When InAs (P63mc) is measured, a = 4.274 Å (wurtzite). Calculations on wurtzite InAs in P63mc with r2SCAN yield an a of 4.311 Å and a lattice parameter c of 7.083 Å.